Calculated properties

[HISS] Ni5Sb2 in P-1, Au replacing Ni (site 3 of 4), 1 of 20 replaced (remark: doubtful: the cells may differ in a second way, such as a distortion that only some of them made, so their differences needn't come from the stated change): DOS near E_F (about ±0.4 eV) = 0.419 states/eV per atom
[rMS-RPBEl] Ba4Rh2Ag in I-42d, In replacing Ag, 1 of 4 replaced: DOS near E_F (about ±0.4 eV) = 0.500 states/eV per atom
[DFT-PBEsol] Hf3Ru4Al in R-3m: DOS near E_F (about ±0.4 eV) = 0.412 states/eV per atom
[DFT-PBEsol] HfZnAl2 in P4/mmm: DOS near E_F (about ±0.4 eV) = 0.259 states/eV per atom
[DFT-HSE06] Sc2HfZr4Ti in P4/mmm, neutral Sc vacancy (next to 4 Hf and 8 Zr), 32-atom host supercell: DOS near E_F (about ±0.4 eV) = 1.129 states/eV per atom
[DFT-PBEsol] Mn2ZnGa in P4/mmm: DOS near E_F (about ±0.4 eV) = 0.577 states/eV per atom, spin polarization near the Fermi level = -27.82 %, largest atomic spin magnetic moment = 2.644 μ_B
[r²SCAN+SOC] ScIr2In in P4/mmm, Au replacing Ir, 1 of 16 replaced: DOS near E_F (about ±0.4 eV) = 0.272 states/eV per atom
[DFT-PBEsol] SrRh6GeAs3 in P-6m2, neutral Rh vacancy (12-fold site), 33-atom host supercell: DOS near E_F (about ±0.4 eV) = 0.465 states/eV per atom
[r²SCAN+rVV10] VGa3 in I4/mmm: DOS near E_F (about ±0.4 eV) = 0.233 states/eV per atom
[DFT-r2SCAN] Mo2C in Pbcn, N replacing C, 1 of 8 replaced: DOS near E_F (about ±0.4 eV) = 0.570 states/eV per atom
[DFT-PBEsol] BaSrCaFeO6 in F-43m, neutral H at an interstitial site, 30-atom host supercell: DOS near E_F (about ±0.4 eV) = 0.446 states/eV per atom, spin polarization near the Fermi level = -26.05 %, total magnetization of the cell = 11 μ_B, largest atomic spin magnetic moment = 2.213 μ_B
[DFT-r2SCAN] IrPt2Al4 in C2/m: DOS near E_F (about ±0.4 eV) = 0.136 states/eV per atom